First-principles data

- SnAgCl3 (R-3, No. 148): r2SCAN average volume per atom 27.3 Å³/atom
- SnGe12Si3 (Pm, No. 6), neutral Ge on the Si site (Ge_Si) (site 3 of 3), 32-atom cell, chemical potentials of the pure elements: optB88-vdW formation energy -0.12 eV
- magnesium orthogermanate (Fddd, No. 70), neutral O monovacancy (V_O), 28-atom cell, chemical potentials of the pure elements: r2SCAN formation energy 3.83 eV
- Zr3HfPb2Ba2O12 (P-4m2, No. 115): r2SCAN (remark: doubtful) orientationally averaged effective hole mass (harmonic average) 1.599 m_0
- CuRu4Nb3 (I4/mmm, No. 139), neutral Nb monovacancy (V_Nb) (8-fold site), 32-atom host supercell: r2SCAN+D3(BJ) D(E) averaged from about 0.4 eV below to about 0.4 eV above E_F 0.507 states/eV per atom
- Ti2V2C3N (R-3m), (11-20) surface, 7.4 Å film: r2SCAN D(E) averaged from about 0.2 eV below to about 0.2 eV above E_F 0.435 states/eV per atom
- Mg2NiSi (P63/mmc), (11-20) surface, 4.1 Å film: PBEsol D(E) averaged from about 0.2 eV below to about 0.2 eV above E_F 0.516 states/eV per atom
- Ga3Ir4V (C2/m, No. 12), Ga-site Cd (Cd_Ga) (next to 8 Ir and 4 V), 1/12 substitution: OFR2 (remark: doubtful: it includes the strain energy of another functional's geometry) substitution energy 1.57 eV